Computed values

PET-OMAD-S (machine-learned potential) predicts that ordered In₀.₂₅Ga₀.₂₅Al₀.₅N in Cm (remark: without LO-TO splitting) has a top optical phonon of 702 cm⁻¹.